First-principles data

Task: estimate the SevenNet-0 (machine-learned potential) result for IrTiO4 in I41md.
Answer: lowest optical-branch frequency at the BZ center (negative for an imaginary mode) 104.3 1/cm

Q: What does DFT-LDA give for Au2Ag3 in R-3m?
A: The lowest optical-branch frequency at the BZ center (negative for an imaginary mode) is 38.71 1/cm.

Q: What does DFT (PBEsol) give for Cu6Pt in I4/mmm?
A: The lowest optical-branch frequency at the BZ center (negative for an imaginary mode) is 78.48 1/cm.

Task: estimate the PET-OMat-S (machine-learned potential) result for Pd8SbTe2 in C2/m.
Answer: lowest optical-branch frequency at the BZ center (negative for an imaginary mode) 47.39 1/cm